Computed values

At the r²SCAN level, ZnCdSb2 (space group P2_12_12_1, #19) shows a magnetic moment of 0.00 μB/atom.
At the PBEsol level, Nd3B2N4 (space group Immm) (remark: 4f moments left out) shows a magnetic moment of 0.00 μB/atom.
At the r²SCAN level, VNb8Pr7O32 (space group C2, #5) (remark: 4f moments left out; the magnetic order is undecided) shows a magnetic moment of 0.04 μB/atom.
At the rev-vdW-DF2 level, InAsTe3 (space group Cmc21) shows a magnetic moment of 0.00 μB/atom.
According to r2SCAN+rVV10, Sn4Sb2P (space group R-3m) has a magnetic moment of 0.00 μB/atom.
According to rev-vdW-DF2, AlGa8Ge3Br32 (space group C2/m, #12) has a magnetic moment of 0.00 μB/atom.
According to r²SCAN, CrHg8Cu8Ag8Ge7S32 (space group I-4, #82) (remark: the magnetic order is undecided) has a magnetic moment of 0.03 μB/atom.
According to r2SCANh, Li16Ta15PO48 (space group Cm) has a magnetic moment of 0.00 μB/atom.
According to r²SCAN, TiLiO2 (space group I4_1/amd, #141) has a magnetic moment of 0.00 μB/atom.
According to HSE06, BeAg2GeSe4 (space group I-4, #82) has a magnetic moment of 0.00 μB/atom.
According to vdW-DF-cx, 4H-SnSe2 has a magnetic moment of 0.00 μB/atom.
At the r²SCAN level, ScSe2 (space group C2/m, #12) shows a magnetic moment of 0.00 μB/atom.